Simulation summary

Compound & Symmetry & System & experimental value & Theory & Remark & Result \\
\hline
Sn$_3$Ag$_{12}$Sb & Pmm2, #25 & uniaxially strained by -4.5% along [100] & - & LDA & - & density of states within about 0.4 eV of the Fermi level 0.260 states/eV per atom \\
InAgPBr & P2/m, #10 & P = 1.5 GPa & - & PBEsol & - & density of states within about 0.4 eV of the Fermi level 0.278 states/eV per atom \\
Mo$_4$W$_4$Nb$_3$Ta & Cm, #8 & uniaxially strained by +3% along [100] & - & r2SCAN & doubtful: the k-mesh, or the interpolation on it, may be too coarse & density of states within about 0.4 eV of the Fermi level 0.543 states/eV per atom \\
NbWO4 & Pmn21 & - & - & revPBE & - & density of states within about 0.4 eV of the Fermi level 0.431 states/eV per atom \\
TiWO$_4$ & Pmn2$_1$, #31 & biaxially strained by +2% in the (001) plane, cell otherwise fixed & - & MS2 & - & density of states within about 0.4 eV of the Fermi level 0.404 states/eV per atom \\
AuInO & Cmme, #67 & - & - & PBE+D3 & - & density of states within about 0.4 eV of the Fermi level 0.140 states/eV per atom \\
MoW$_2$NbSe$_8$ & Pmm2, #25 & uniaxially strained by -3.6% along [001], zero transverse strain & - & GFN1-xTB (tight binding) & doubtful: the average over energy may be far from the value at the Fermi level itself, and can even change the other way & density of states within about 0.4 eV of the Fermi level 0.319 states/eV per atom \\
WTaSe$_4$ & C2/m, #12 & uniaxially strained by +2% along [001] & - & vdW-DF & doubtful & density of states within about 0.4 eV of the Fermi level 0.455 states/eV per atom \\
Cr$_4$FeMgO$_8$ & Imm2, #44 & uniaxially strained by -1.5% along [100] & - & PBE & doubtful & density of states within about 0.4 eV of the Fermi level 0.213 states/eV per atom; spin polarisation near the Fermi level -99.17 % \\
Pt$_4$GeSi$_3$ & P2$_1$, #4 & - & - & SCAN & - & density of states within about 0.4 eV of the Fermi level 0.256 states/eV per atom \\
HfTi3Si4 & P21/m & - & - & PBEsol & - & density of states within about 0.4 eV of the Fermi level 0.381 states/eV per atom; energy relative to the Pm order with 30% unlike pairs 3.075 meV/atom \\
MoRe$_2$O$_9$ & P4/mmm, #123 & -1.2% equibiaxial strain in (001) & - & PBE & doubtful & density of states within about 0.4 eV of the Fermi level 0.169 states/eV per atom; energy relative to the unstrained cell 8.662 meV/atom \\
NbTaN$_2$ & P$\bar{3}$m1, #164 & P$\bar{3}$m1 ordering, 25% unlike pairs & - & PBEsol & - & density of states within about 0.4 eV of the Fermi level 0.190 states/eV per atom \\
Zr6NbN7 & R-3m & -1.5% biaxial strain in the (0001) plane, other dimensions held & - & PBEsol & - & density of states within about 0.4 eV of the Fermi level 0.322 states/eV per atom; energy relative to the unstrained cell 10.71 meV/atom; mean in-plane stress, positive in tension -10.14 GPa \\
WRe2SnTe8 & Pm & at 2 GPa & - & LDA & - & density of states within about 0.4 eV of the Fermi level 0.580 states/eV per atom \\
CuAu-I-type PdMn & - & shear strain of +4.5% between the [100] and [001] directions & unstrained PdMn (CuAuI type, P4/mmm): ordered moment 4.4 μB (for Mn, 298 K, neutron diffraction) & PBEsol & - & density of states within about 0.4 eV of the Fermi level 0.492 states/eV per atom; largest spin moment on one atom 3.671 μB; energy relative to the unstrained cell 9.249 meV/atom; shear stress 4.802 GPa \\
WTaC$_2$ & Fd$\bar{3}$m, #227 & - & - & PW91 & doubtful & density of states within about 0.4 eV of the Fermi level 0.405 states/eV per atom \\
CrZn13 & C2/m & - & - & SCAN & - & density of states within about 0.4 eV of the Fermi level 0.287 states/eV per atom \\
GaPt$_8$Sc$_2$Sb & R3m, #160 & P = 12 GPa & - & r2SCAN & - & density of states within about 0.4 eV of the Fermi level 0.413 states/eV per atom \\
xifengite (Fe$_5$Si$_3$) & - & - & ordered moment 1.55 μB (D8_8 (Mn5Si3 type), for Fe, 0 K, 6g site) & r2SCAN+rVV10 & - & density of states within about 0.4 eV of the Fermi level 0.669 states/eV per atom; spin polarisation near the Fermi level -59.53 %; largest spin moment on one atom 2.272 μB \\
Ni$_6$PtCoSi$_8$ & Pm, #6 & P = 10 GPa & - & optB86b-vdW & - & density of states within about 0.4 eV of the Fermi level 0.259 states/eV per atom \\
Si$_6$Ge$_5$Sn & P3m1, #156 & uniaxially strained by +2% along [0001], zero transverse strain & - & rev-vdW-DF2 & - & density of states within about 0.4 eV of the Fermi level 0.077 states/eV per atom \\
NaNbOH3 & P-1 & at 6 GPa & - & RPBE & - & density of states within about 0.4 eV of the Fermi level 0.230 states/eV per atom \\
V$_3$TiO$_8$ & P2/m, #10 & P = 15 GPa & - & r2SCAN & - & density of states within about 0.4 eV of the Fermi level 0.383 states/eV per atom; spin polarisation near the Fermi level 99.29 %; largest spin moment on one atom 1.257 μB \\
SnSi$_{11}$ & C222, #21 & P = 6 GPa & - & SCAN & - & density of states within about 0.4 eV of the Fermi level 0.333 states/eV per atom \\
ScTl3C3 & P63/mmc & - & - & PBEsol & - & density of states within about 0.4 eV of the Fermi level 0.271 states/eV per atom \\
Ti$_4$Mo$_3$N$_7$ & C2/m, #12 & fixed Zr$_3$Ti$_4$N$_7$ cell & - & r2SCAN & - & density of states within about 0.4 eV of the Fermi level 0.400 states/eV per atom \\
NbZrCN & P4/mmm, #123 & P4/mmm ordering, 67% unlike pairs & - & PBE & - & density of states within about 0.4 eV of the Fermi level 0.375 states/eV per atom; energy relative to the P4mm order with 17% unlike pairs 28.75 meV/atom \\
thiospinel CuIr2S4 & Fd-3m & -1.5% biaxial strain in the (001) plane & - & PBEsol & doubtful & density of states within about 0.4 eV of the Fermi level 0.486 states/eV per atom \\
Ge4Si5C5 & Cm & -1.2% uniaxial strain along [100] & - & LDA & - & density of states within about 0.4 eV of the Fermi level 0.102 states/eV per atom \\
ReMo$_3$S$_8$ & Imm2, #44 & uniaxially strained by -1.2% along [100] & - & GFN1-xTB (tight binding) & doubtful: it relaxed to a cell whose proportions differ from the given one's by over 8% & density of states within about 0.4 eV of the Fermi level 0.234 states/eV per atom; energy relative to the unstrained cell 0.846 meV/atom; uniaxial stress, positive in tension -1.303 GPa \\
InAuTe$_2$ & P$\bar{6}$m2, #187 & P = 2 GPa & - & PBEsol & - & density of states within about 0.4 eV of the Fermi level 0.455 states/eV per atom \\